Calculated properties

- monoclinic ZrO2 (P21/c), C on Zr's site: DD-RSH-CAM (4+/+) CTL above the VBM 1.35 eV, (4+/+) CTL below the CBM 4.93 eV, (+/0) CTL above the VBM 1.64 eV, (+/0) CTL below the CBM 4.64 eV, (0/2-) CTL above the VBM 5.17 eV, (0/2-) CTL below the CBM 1.11 eV
- Zr2ON2 (P1), Nb on Zr's site, site 1a at 0.0 0.49 0.51: hybrid DFT (HSE06) (remark: further charges may be stable) (+/0) CTL above the VBM 2.59 eV, (+/0) CTL below the CBM 0.06 eV
- anhydrite (calcium sulphate) (Cmcm, orthorhombic), lithium-on-calcium substitution: r²SCAN with HSE06 band edges (remark: further charges may be stable) (0/-) CTL above the VBM 1.78 eV, (0/-) CTL below the CBM 6.31 eV
- BaMg3(CO3)4 (R32, rhombohedral), oxygen vacancy, 18f lattice site located at 0.01, 0.22, 0.2: hybrid DFT (HSE06) (remark: further charges may be stable) (2+/0) CTL above the VBM 2.71 eV, (2+/0) CTL below the CBM 4.11 eV, (0/-) CTL above the VBM 5.60 eV, (0/-) CTL below the CBM 1.22 eV
- ordered Mg0.5Zn0.5Se (Pmn21, orthorhombic), lithium-on-magnesium substitution: r²SCAN+rVV10 with HSE06 band edges (remark: further charges may be stable) (0/-) CTL above the VBM 0.57 eV, (0/-) CTL below the CBM 2.44 eV
- InN (indium(III) nitride), nitrogen vacancy: hybrid DFT (HSE06) (remark: further charges may be stable) (+/0) CTL above the VBM 0.67 eV, (+/0) CTL below the CBM 0.00 eV
- BiMg2O2(PO4) (Pnma, orthorhombic), nitrogen-on-oxygen substitution, crystallographic site 4c, frac. coords. [0.26, 0.25, 0.31]: hybrid DFT (HSE06) (+/0) CTL above the VBM 1.09 eV, (+/0) CTL below the CBM 3.99 eV, (0/-) CTL above the VBM 2.38 eV, (0/-) CTL below the CBM 2.70 eV
- clinopyroxene CaZnGe2O6 (C2/c), O vacancy, site 8f at 0.14 0.26 0.66: hybrid DFT (HSE06) (remark: further charges may be stable) (2+/0) CTL above the VBM 2.52 eV, (2+/0) CTL below the CBM 1.98 eV
- Cu2SiS3 (Cmc21, orthorhombic), phosphorus-on-silicon substitution: r²SCAN with HSE06 band edges (+/0) CTL above the VBM 0.77 eV, (+/0) CTL below the CBM 1.62 eV, (0/-) CTL above the VBM 0.87 eV, (0/-) CTL below the CBM 1.52 eV
- MgIn2SnAs4 (I-42m), Zr on In's site: hybrid DFT (HSE06) (+/0) CTL above the VBM 0.92 eV, (+/0) CTL below the CBM 0.00 eV
- SiO2 (silicon dioxide) (I-42d, tetragonal), fluorine-on-oxygen substitution: hybrid DFT (HSE06) (remark: further charges may be stable) (+/-) CTL above the VBM 5.22 eV, (+/-) CTL below the CBM 2.49 eV
- AgInSeS (Cc), In vacancy: r²SCAN+rVV10 with HSE06 band edges (remark: further charges may be stable) (2+/+) CTL above the VBM 0.11 eV, (2+/+) CTL below the CBM 1.11 eV, (+/0) CTL above the VBM 0.17 eV, (+/0) CTL below the CBM 1.05 eV, (0/-) CTL above the VBM 0.60 eV, (0/-) CTL below the CBM 0.62 eV
- Hf2N2Se (P63/mmc, hexagonal), nitrogen vacancy: hybrid DFT (HSE06) (remark: further charges may be stable) (3+/2+) CTL above the VBM 0.24 eV, (3+/2+) CTL below the CBM 1.23 eV, (2+/+) CTL above the VBM 0.40 eV, (2+/+) CTL below the CBM 1.07 eV, (+/0) CTL above the VBM 1.46 eV, (+/0) CTL below the CBM 0.01 eV
- maricite-type AgMgVO4, magnesium-on-vanadium antisite: r²SCAN with HSE06 band edges (remark: further charges may be stable) (0/-) CTL above the VBM 1.41 eV, (0/-) CTL below the CBM 2.41 eV, (-/2-) CTL above the VBM 2.00 eV, (-/2-) CTL below the CBM 1.82 eV, (2-/3-) CTL above the VBM 2.53 eV, (2-/3-) CTL below the CBM 1.28 eV
- CuInGeSe4 (I-4), Cu vacancy: DD-RSH-CAM (0/-) CTL above the VBM 0.07 eV, (0/-) CTL below the CBM 2.12 eV
- Sm2O2(CN2) (P-3m1, trigonal), hydrogen interstitial: r²SCAN with HSE06 band edges (remark: 4f levels left out) (+/-) CTL above the VBM 2.76 eV, (+/-) CTL below the CBM 2.28 eV
- Ba3Bi2(PO4)4 (C2/c, monoclinic), barium-on-bismuth antisite: r²SCAN with HSE06 band edges (remark: further charges may be stable) (0/-) CTL above the VBM 1.50 eV, (0/-) CTL below the CBM 4.04 eV
- SrSi6N8 (Imm2), C on N's site, site 4d at 0 0.32 0.14: hybrid DFT (HSE06) (+/0) CTL above the VBM 0.19 eV, (+/0) CTL below the CBM 4.26 eV, (0/-) CTL above the VBM 1.48 eV, (0/-) CTL below the CBM 2.97 eV
- BiSiTe3 (P-31m, trigonal), selenium-on-tellurium substitution: hybrid DFT (HSE06) (0/2-) CTL above the VBM 1.17 eV, (0/2-) CTL below the CBM 0.01 eV
- KNdS2 (R-3m, rhombohedral), neodymium vacancy: r²SCAN+rVV10 with HSE06 band edges (remark: further charges may be stable; 4f levels left out) (3+/+) CTL above the VBM 0.54 eV, (3+/+) CTL below the CBM 2.59 eV, (+/2-) CTL above the VBM 1.25 eV, (+/2-) CTL below the CBM 1.88 eV, (2-/3-) CTL above the VBM 1.55 eV, (2-/3-) CTL below the CBM 1.57 eV
- AlN (aluminum nitride), arsenic-on-aluminum substitution: hybrid DFT (HSE06) (remark: further charges may be stable) (2+/0) CTL above the VBM 3.26 eV, (2+/0) CTL below the CBM 2.34 eV, (0/2-) CTL above the VBM 4.57 eV, (0/2-) CTL below the CBM 1.03 eV, (2-/4-) CTL above the VBM 5.56 eV, (2-/4-) CTL below the CBM 0.04 eV
- monoclinic hafnia (P21/c, monoclinic), defect pair of the hydrogen interstitial and a nitrogen-on-oxygen substitution: hybrid DFT (HSE06) (remark: the host may rearrange around N_O–H_i(+5); N_O–H_i(+5) may not be converged) (5+/2+) CTL above the VBM 0.98 eV, (5+/2+) CTL below the CBM 4.71 eV
- AgCuAl2Se4 (I-42m, tetragonal), selenium vacancy: r²SCAN with HSE06 band edges (2+/0) CTL above the VBM 0.24 eV, (2+/0) CTL below the CBM 1.51 eV, (0/-) CTL above the VBM 1.06 eV, (0/-) CTL below the CBM 0.68 eV
- ordered Hf0.5Zr0.5O2 (Pc, monoclinic), defect pair of a scandium-on-hafnium substitution and an aluminum-on-hafnium substitution, long-range-ordered alloy: PBE0 (remark: the host may rearrange around Al_Hf–Sc_Hf(+1); the host may rearrange around Al_Hf–Sc_Hf(0)) (+/0) CTL above the VBM 1.01 eV
- Ba2ZnBi2 (Ibam, orthorhombic), vanadium-on-zinc substitution: hybrid DFT (HSE06) (+/0) CTL above the VBM 0.11 eV, (+/0) CTL below the CBM 0.44 eV
- Bi3InMo2O12 (C2/c, monoclinic), indium vacancy: r²SCAN with HSE06 band edges (remark: further charges may be stable) (2+/+) CTL above the VBM 0.75 eV, (2+/+) CTL below the CBM 3.21 eV, (+/3-) CTL above the VBM 1.58 eV, (+/3-) CTL below the CBM 2.38 eV
- Zn3BeTe4 (I-42m, tetragonal), nitrogen-on-tellurium substitution: hybrid DFT (HSE06) (0/-) CTL above the VBM 0.07 eV, (0/-) CTL below the CBM 2.71 eV
- O'-form diphosphorus pentoxide, carbon-on-oxygen substitution, 8d: 0.13, 0.0, 0.29: DD-RSH-CAM (-/2-) CTL above the VBM 6.92 eV, (-/2-) CTL below the CBM 3.30 eV
- ordered Mg0.25Hg0.75Te (P-43m, cubic), lithium-on-magnesium substitution: r²SCAN+rVV10 with HSE06 band edges (0/-) CTL above the VBM 0.03 eV, (0/-) CTL below the CBM 0.74 eV
- La2ScAlO6 (P21/c), La vacancy: r²SCAN with HSE06 band edges (remark: further charges may be stable) (2-/3-) CTL above the VBM 1.34 eV, (2-/3-) CTL below the CBM 4.57 eV
- Mg2VN3 (Cmc21, orthorhombic), vanadium-on-magnesium antisite: r²SCAN with HSE06 band edges (remark: further charges may be stable) (3+/2+) CTL above the VBM 1.16 eV, (3+/2+) CTL below the CBM 1.90 eV, (2+/+) CTL above the VBM 1.63 eV, (2+/+) CTL below the CBM 1.42 eV
- BN (F-43m), vacancy of N next to interstitial H: hybrid DFT (HSE06) (remark: the atom fills the vacancy; v_N–H_i can rearrange into a lower defect) (2+/+) CTL above the VBM 3.14 eV, (2+/+) CTL below the CBM 2.66 eV